Computed values

## Rh(PF₃)₂ on Rh(211)
rev-vdW-DF2 results
remark: some starts fell apart, so it may be short-lived
adsorbate net charge from Bader charge analysis: -0.09 e
ΔΦ (after minus before adsorption) at one adsorbate per 1.07 nm²: 0.33 eV
highest harmonic wavenumber of the adsorbate: 842 1/cm

## atomic H adsorbed on aminated monoclinic HfO2(001), with 3.8 bridging NH2 and 3.8 bridging OH per nm², at an adsorbate coverage of 0.95 per square nanometre
r2SCAN+rVV10 results
remark: a self-trapped state could be lower; the gap nearly closes, so it's sensitive to the cell and method; the surface is metastable, as it has a lower form; a bond of the surface opens
Q_Bader(adsorbate), net: 0.45 e
E_vac(after adsorption) − E_vac(before adsorption): -0.66 eV
unsigned net spin moment of the adsorbate by Hirshfeld population analysis: 0.00 Bohr magnetons

## W(C₂H₅)F on W(110)
rev-vdW-DF2 results
adsorbate net charge from Bader charge analysis: -0.31 e
ΔΦ (after minus before adsorption) at one adsorbate per 1.14 nm²: -0.35 eV
highest harmonic wavenumber of the adsorbate: 2993 1/cm

## SiMe3(NEt2) adsorbed on amorphous SiO2 with 4.1 F per nm², molecular adsorption, coverage 0.69 nm⁻²
r2SCAN+rVV10 results
remark: one small patch, and a learned potential made the glass; the surface is metastable, as it has a lower form
Q_Bader(adsorbate), net: 0.04 e
E_vac(after adsorption) − E_vac(before adsorption): -0.15 eV

## HCl on Si-terminated C54 TiSi₂(111) with 8.8 preadsorbed Si atoms per nm², surface cell area 1.36 nm²
rev-vdW-DF2 results
adsorbate net charge from Bader charge analysis: -0.07 e
adsorption-induced work function change: 0.18 eV
highest harmonic wavenumber of the adsorbate: 2465 1/cm

## atomic S adsorbed on bare anatase TiO2(101), coverage 0.86 per nm²
r2SCAN+rVV10 results
Q_Bader(adsorbate), net: 0.24 e
E_vac(after adsorption) − E_vac(before adsorption): 0.03 eV
unsigned net spin moment of the adsorbate by Hirshfeld population analysis: 0.00 Bohr magnetons

## HCl adsorbed on Ru(0001) precovered with 6.9 Cl per nm², 1.02 nm² cell
rev-vdW-DF2 results
remark: an adsorbed state may be short-lived
adsorbate net charge from Bader charge analysis: -0.02 e
adsorption-induced work function change: 0.41 eV
highest harmonic wavenumber of the adsorbate: 2633 1/cm

## WF6 adsorbed on amorphous Al2O3 with 7.2 F per nm², coverage 0.90 per nm², intact
r2SCAN+rVV10 results
remark: one small patch, and a learned potential made the glass; the surface is metastable, as it has a lower form; a bond of the surface opens
Q_Bader(adsorbate), net: -0.63 e
E_vac(after adsorption) − E_vac(before adsorption): -0.05 eV

## H2 adsorbed on Al-terminated θ-CuAl2(001) precovered with 2.7 (Cp) per nm², 1.83 nm² cell
rev-vdW-DF2 results
adsorbate net charge from Bader charge analysis: -0.01 e
adsorption-induced work function change: -0.01 eV
highest harmonic wavenumber of the adsorbate: 4254 1/cm

## cyclo[C(CCH)CHCHCHCHCH] adsorbed on Mo(110) precovered with 10.7 O per nm², surface cell area 1.12 nm²
rev-vdW-DF2 results
remark: the layer rearranges into a higher form than its reference, and a lower one may exist; the layer has a lower arrangement that the search missed
adsorbate net charge from Bader charge analysis: -0.80 e
adsorption-induced work function change: -0.79 eV
highest harmonic wavenumber of the adsorbate: 3111 1/cm

## N₂H₄ on the 2×1 reconstructed Si(100) surface terminated by one F per dimer atom, molecular adsorption, coverage 0.85 nm⁻²
r2SCAN+rVV10 results
Q_Bader(adsorbate), net: 0.05 e
E_vac(after adsorption) − E_vac(before adsorption): -0.71 eV

## Hf(MeCp)2Me(OMe) adsorbed on TiN(111), with a full layer of O in the places of the next N, and H on one O in three, molecular adsorption, coverage 0.62 nm⁻²
r2SCAN+rVV10 results
remark: an idealized termination
Q_Bader(adsorbate), net: 0.05 e
work function change upon adsorption: -0.07 eV

## N₂H₄ on clean NiAl(110), molecular adsorption, coverage 1.08 nm⁻²
r2SCAN+rVV10 results
Q_Bader(adsorbate), net: -0.07 e
work function change upon adsorption: -0.54 eV

## ZrCp(NMe2)3 adsorbed on bare Cu2O(111), molecular adsorption, coverage 0.81 nm⁻²
r2SCAN+rVV10 results
remark: partly dissociated, with a bond stretched by over 18%; distant slab atoms move, so it may depend on the cell's size; the surface is metastable, as it has a lower form
Q_Bader(adsorbate), net: 0.17 e
E_vac(after adsorption) − E_vac(before adsorption): -1.28 eV

## AlHMe2 adsorbed on bare RuAl(110), molecular adsorption, coverage 1.00 nm⁻²
r2SCAN+rVV10 results
remark: partly dissociated, with a bond stretched by over 18%; at best metastable, as a reacted form is lower in r2SCAN+rVV10
Q_Bader(adsorbate), net: 0.30 e
work function change upon adsorption: 0.10 eV

## C₂H₅ on Cu(111)
rev-vdW-DF2 results
adsorbate net charge from Bader charge analysis: -0.25 e
ΔΦ (after minus before adsorption) at one adsorbate per 0.9 nm²: -0.41 eV
highest harmonic wavenumber of the adsorbate: 2986 1/cm

## C2H6 adsorbed on bare monoclinic ZrO2(-111), coverage 0.75 per nm², intact
r2SCAN+rVV10 results
Q_Bader(adsorbate), net: 0.01 e
E_vac(after adsorption) − E_vac(before adsorption): -0.24 eV

## OH adsorbed on bare GaN(10-10), coverage 1.01 per nm², intact
r2SCAN+rVV10 results
Q_Bader(adsorbate), net: -0.66 e
E_vac(after adsorption) − E_vac(before adsorption): 0.46 eV
unsigned net spin moment of the adsorbate by Hirshfeld population analysis: 0.01 Bohr magnetons

## AsH₃ on the bare (010) surface of orthorhombic NiSi (Pnma, b the shortest lattice parameter), molecular adsorption, coverage 0.89 nm⁻²
r2SCAN+rVV10 results
remark: the thin slab distorts; the surface is metastable, as it has a lower form; at best metastable, as a reacted form is lower in r2SCAN+rVV10
Q_Bader(adsorbate), net: 0.12 e
work function change upon adsorption: -0.53 eV

## SiMe3(OMe) adsorbed on bare cubic TaN(100), distorted, molecular adsorption, coverage 0.65 nm⁻²
r2SCAN+rVV10 results
remark: the thin slab distorts; the surface is metastable, as it has a lower form; at best metastable, as a reacted form is lower in r2SCAN+rVV10
Q_Bader(adsorbate), net: -0.04 e
work function change upon adsorption: -0.79 eV

## HfCl4 adsorbed on fluorinated hexagonal La2O3(0001), with 15.0 F per nm², molecular adsorption, coverage 0.83 nm⁻²
r2SCAN+rVV10 results
remark: one of several forms of this termination; the surface is metastable, as it has a lower form; a bond of the surface opens
Q_Bader(adsorbate), net: -0.08 e
E_vac(after adsorption) − E_vac(before adsorption): 0.30 eV

## P2* on Al-terminated Al₃Ti(110)
rev-vdW-DF2 results
adsorbate net charge from Bader charge analysis: -2.44 e
ΔΦ (after minus before adsorption) at one adsorbate per 1.4 nm²: 0.11 eV
highest harmonic wavenumber of the adsorbate: 391 1/cm

## SiF₄ adsorbate on a free graphene layer, molecular adsorption, coverage 0.77 nm⁻²
r2SCAN+rVV10 results
Q_Bader(adsorbate), net: -0.02 e
work function change upon adsorption: 0.02 eV

## CH₃NC(CH₂)NCH₃ adsorbate on the silicon-terminated (111) face of CoSi₂ already covered by 16.1 additional silicon atoms per square nanometer, surface cell area 1.12 nm²
rev-vdW-DF2 results
adsorbate net charge from Bader charge analysis: -1.55 e
adsorption-induced work function change: -1.16 eV
highest harmonic wavenumber of the adsorbate: 3044 1/cm